Calculated properties

According to derived from a calculation of effective masses (r²SCAN on HSE06+D3's structure, without spin-orbit coupling), Cl1 Ga1 Se1 [P3m1] has an average in-plane electron effective mass (r2SCAN) of 0.16 m0.